Crystal & Case & Functional & Remark & Quadrupole coupling eQVzz/h of ¹¹⁵In [MHz] & Field-gradient asymmetry η & Net spin on the atom (in its Voronoi cell) [electrons] & Net s spin on the atom (in its PAW sphere) [electrons] & Net p spin on the atom (in its PAW sphere) [electrons] & Net d spin on the atom (in its PAW sphere) [electrons] \\
\hline
bixbyite In2O3 & defect pair of a tungsten atom occupying an indium lattice site and a vacancy on the indium sublattice, charge +1, spin 1/2, on the In site with 6 O at a mean 2.18 Å and the In site with 6 O at a mean 2.19 Å, about C1 symmetry, nucleus: In with 6 O at 2.11 to 2.22 Å, 2.16 Å from the atom with the most spin & HSE & this charge is never the stable one & -107 & 0.53 & -0.006 & -0.005 & -0.007 & 0.001 \\